Simulation summary

- bcc W Σ33(554)[1-10] STGB: RPBE (remark: the same calculation in r2SCAN missed its lab check) γ_GB 2.459 J m⁻²
- Σ73 (661)[1-10] symmetric tilt grain boundary in fcc Al: DFT-r2SCAN (remark: this method missed its lab check) γ_GB 0.481 J m⁻², excess volume per unit area 0.34 angstrom
- the Σ3 (110)/(114)[1-10] asymmetric tilt grain boundary in CsCl-type RuAl: RPBE (remark: not checked against measurements) γ_GB 1.332 J m⁻²
- Σ41 (540)[001] symmetric tilt grain boundary in diamond-cubic Si: DFT-HSE06 (remark: not checked against measurements; may depend on the cell's size) γ_GB 0.624 J m⁻²
- Σ3 (110) twist grain boundary in fcc Cu: RPBE (remark: the same calculation in r2SCAN missed its lab check; a lower structure may exist) γ_GB 0.648 J m⁻²
- Σ57 (871)[-111] symmetric tilt grain boundary in fcc Ir: RPBE (remark: the same calculation in r2SCAN missed its lab check) γ_GB 1.480 J m⁻²
- asymmetric 52.2° grain boundary (3 -4 0)/(2 -11 10) (Σ75) in L12 Al3Sc: RPBE (remark: not checked against measurements) γ_GB 0.97 J m⁻²
- Σ = 3 asymmetrical [1-10] tilt boundary (11 11 -4)/(1 1 16) in b.c.c. molybdenum: DFT-PBEsol (remark: the same calculation in r2SCAN missed its lab check) γ_GB 1.451 J m⁻²
- Σ5 (310)[001] symmetric tilt grain boundary in β-Sn: DFT-PBEsol (remark: the same calculation in r2SCAN missed its lab check; a lower structure may exist; may depend on the cell's size; the boundary is a wide layer) γ_GB 0.295 J m⁻²
- asymmetric 67° GB with boundary planes (-4 7 -1) and (1 -6 13) in MoSi2 with the C11b structure: RPBE (remark: not checked against measurements) γ_GB 1.97 J m⁻²
- Σ65 (740)[001] symmetric tilt grain boundary in fcc Rh: DFT-r2SCAN (remark: this method missed its lab check) γ_GB 1.596 J m⁻², excess volume per unit area 0.35 angstrom
- Ru (hcp) bicrystal with a (10-15) symmetric tilt boundary, rotation axis [1-210]: DFT-PBEsol (remark: the same calculation in r2SCAN missed its lab check) γ_GB 1.950 J m⁻²
- the Σ37 (610)[001] symmetric tilt grain boundary in CsCl-type NiAl: DFT-PBEsol (remark: not checked against measurements) γ_GB 1.034 J m⁻²
- asymmetric (1 -1 0)/(-1 -5 2) grain boundary with 47° misorientation in θ-CuAl2: RPBE (remark: not checked against measurements; sensitive to the k-points) γ_GB 0.43 J m⁻²
- Σ29 (520)[001] symmetric tilt grain boundary in CsCl-type IrAl: DFT-PBEsol (remark: not checked against measurements) γ_GB 1.468 J m⁻²